The recoil ejection of SiBr from the surface of H/Si(111) (initially one H atop each surface Si) with 2.6 × 10¹⁴ cm⁻² of the H replaced by Br (whole SiBr group kicked along the outward surface normal, 3 Si–Si bonds to the surface, group's Si atom 2.25 Å below the topmost atom, 1.15 nm² cell, 0 K) was studied in r2SCAN molecular dynamics (remark: not checked against measurements; it's so stretched that it may come apart), where its outward kinetic energy left to the SiBr once it has escaped (estimated after a recoil of 18.73 eV) equals 7.97 eV.